Calculated properties

r²SCAN+rVV10 gives a surface Ti atom (bonded to 5 N, and to N of the adsorbate; 0.1 Å below the adsorbate-free surface's top heavy atom; one of 2 alike) beside intact adsorbed SiMe2(NMe2)2 on bare, unpassivated (100) TiN (coverage 0.86 × 10¹⁴ cm⁻²) a shortest Ti–N bond length of 2.07 Å, a length of the longest titanium–nitrogen bond of 2.13 Å and a Ti–N bond length to the adsorbate of 2.51 Å.